Computed values

| Formula | Space group | System | Theory | Remark | Phonon-limited resistivity at 673 K (along a) [μΩ cm] | Phonon-limited resistivity at 673 K (along b) [μΩ cm] | Phonon-limited resistivity at 673 K (along c) [μΩ cm] | Phonon-limited resistivity at 673 K (averaged over directions) [μΩ cm] |
|---|---|---|---|---|---|---|---|---|
| Nb5B6 | Cmmm, No. 65 | a < b setting | PBEsol + Boltzmann transport | the same calculation in r2SCAN missed its lab check | 27.9 | 31.6 | 34.9 | 31.2 |